Computed values

Compound  Space group  Case  Functional  Length of the defect's N-Sb bond [Å]  Total magnetic moment (spin contribution) [μB]
rutile SnO2  P42/mnm  N on O's site next to Sb on Sn's site, charge 0, Cs symmetry  r²SCAN  1.967  0